## trigonal ordered In<sub>0.5</sub>Al<sub>0.5</sub>P [P3m1], (0001) in-plane biaxial strain of +0.8%
DFT-PBEsol results
electron band mass: 0.36 m0

## zincite (zinc(II) oxide), (0001) in-plane biaxial strain of +0.75%
DFT-r2SCAN results
electron band mass: 0.19 m0
observed: unstrained ZnO (wurtzite, P63mc): electron mass = 0.28 m_e (isotropic)

## cubic Li<sub>8</sub>TeO<sub>3</sub> [Pm-3m]
DFT-r2SCAN results
electron band mass: 0.56 m0

## YScGa2N4 [P4mm]
DFT (LDA) results
remark: doubtful
electron band mass: 0.24 m0